First-principles data

formula	symmetry	system	theory	result
Al4As3Sb	P3m1	-	DFT-r2SCAN	ΔE_f -0.50 eV/atom
CaCrF6	R-3m	on the lattice of SrCrF6	DFT-r2SCAN	avg. NN distance r_NN 1.932 angstrom; average distance from the Ca site to its 12 nearest neighbors 2.689 angstrom